First-principles data

Q: What does LDA give for Fe substituting for Ta (Fe_Ta) in trigonal TaPtS₂Se₂ in P3m1, #156 (substitution level 1/4)?
A: The density of states within about 0.4 eV of the Fermi level is 0.264 states/eV per atom.

Q: What does HSE06 give for a neutral Ti-on-Si antisite defect (Ti_Si) in tetragonal TiSiC₂ in P4̄m2, #115 (relative to the pure elements, supercell of 32 atoms) (remark: doubtful: it includes the strain energy of another functional's geometry)?
A: The defect formation energy is 0.2 eV.

Task: estimate the PBEsol result for Rb2TeAt6 in I4/m (remark: without LO-TO splitting).
Answer: top optical phonon 142 cm⁻¹

Task: estimate the SOGGA result for a neutral H interstitial in CaCuW2O8 in P-1 (36-atom cell) (remark: doubtful: the run may have ended in a false, metastable or unconverged electronic or spin state).
Answer: computed widest gap near the Fermi level 1.571 eV

Q: What does HISS give for an elpasolite K₂NaCrF₆(110) slab (film 8.8 angstroms in thickness)?
A: The net moment is 0.3 μB per atom.

Q: What does HSEsol give for a sheet of monoclinic Bi₂SbGaTe₆ in Pm, #6 (number of layers: 1)?
A: The computed smallest direct gap is 0.968 eV.

Q: What does r2SCAN give for a neutral vacancy on the Ge sublattice (V_Ge) (6-fold site) in hexagonal Ni₆HfGe₄ in P6̄m2, #187 (relative to the pure elements, supercell of 33 atoms)?
A: The defect formation energy is 2.0 eV.

Task: estimate the r²SCAN+SOC result for a neutral Sr-on-Al antisite defect (Sr_Al) (site 1 of 3) in tetragonal Sr₂Zn₃InAl₄ in P4̄m2, #115 (30-atom simulation cell).
Answer: density of states within about 0.4 eV of the Fermi level 0.342 states/eV per atom

Task: estimate the vdW-DF result for a neutral Y vacancy (12-fold site) in Y6RuSb2 in P-62m (27-atom cell).
Answer: density of states within about 0.4 eV of the Fermi level 0.988 states/eV per atom

Task: estimate the r2SCAN result for a neutral vacancy on the Se sublattice (V_Se) (next to 4 Ni) in tetragonal Ni₅GaSe₈ in I4̄m2, #119 (relative to the pure elements, supercell of 28 atoms).
Answer: defect formation energy 1.8 eV

Q: What does HSE06 give for a cubic Sc₂Ir₆B(111) slab in Fm3̄m, #225 (film 9.2 angstroms in thickness)?
A: The computed band gap is 0.0 eV.

Q: What does HLE16 give for a neutral Se-on-P antisite in a sheet of ZnPSeS2 (30-atom cell) (remark: doubtful: the cell, or its vacuum, may be too small for this result)?
A: The work function is 6.8 eV.